## LaCuAs2 in P4/nmm, (112) surface
r2SCAN+rVV10 results
workfunction: 3.9 eV

## Heusler MnCo₂Ge(331) slab
r2SCAN meta-GGA results
workfunction: 4.3 eV